Compound	System	Functional	Remark	Stable charge state at the VBM of amorphous Si3N4 [e]	Defect charge state with the Fermi level at the conduction band edge of amorphous Si3N4 [e]
O_i near the SiO2/Si3N4 interface	5.8 Å into the amorphous SiO2 from interface 1, bonded to 1 O + 1 Si at charge 0, bonded to 2 Si at charge -2	hybrid DFT (HSE06)	one site in one model; shallow levels aren't counted; the defect moves or rebonds away from this site; its depth differs with its charge	0.00	-2